{"formula": "Pb2CdSSe2", "sg": "Imm2", "xc": "vdW-DF", "ΔH_f [eV per atom]": -0.7}
{"formula": "CdSc2", "sg": "Cmcm", "xc": "GGA-PBEsol", "ΔH_f [eV per atom]": -0.2}
{"formula": "SnHfSe4", "sg": "P2/m", "xc": "SevenNet-0 (machine-learned potential)", "remark": "doubtful: it includes the strain energy of another functional's geometry", "ΔH_f [eV per atom]": -0.9}
{"formula": "Tl2ZnSe4", "sg": "P-42m", "xc": "r²SCAN", "ΔH_f [eV per atom]": -0.4}
{"formula": "NbCaP", "sg": "P4/nmm", "xc": "HSE", "remark": "doubtful: it includes the strain energy of another functional's geometry", "ΔH_f [eV per atom]": -0.9}
{"formula": "NiAg2GeS4", "sg": "I-4", "xc": "GGA-PBEsol", "ΔH_f [eV per atom]": -0.2}
{"formula": "NbTiSc2Ge2", "sg": "P-4m2", "xc": "LDA+SOC", "remark": "doubtful: it includes the strain energy of another functional's geometry", "ΔH_f [eV per atom]": -0.7}
{"formula": "TaS2F", "sg": "Imma", "xc": "SevenNet-0 (machine-learned potential)", "ΔH_f [eV per atom]": -1.3}
{"formula": "Al2ZrGe", "sg": "I4/mmm", "xc": "GGA-PBEsol", "ΔH_f [eV per atom]": -0.5}
{"formula": "Fe4W", "sg": "I4/mmm", "xc": "rVV10", "remark": "doubtful: it includes the strain energy of another functional's geometry", "ΔH_f [eV per atom]": 0.0}
{"formula": "Mo2TiB4", "sg": "Immm", "xc": "r²SCAN", "ΔH_f [eV per atom]": -0.8}
{"formula": "Sn4In2Pd3Ni3", "sg": "Imm2", "xc": "rMS-RPBEl", "remark": "doubtful: it includes the strain energy of another functional's geometry", "ΔH_f [eV per atom]": -0.4}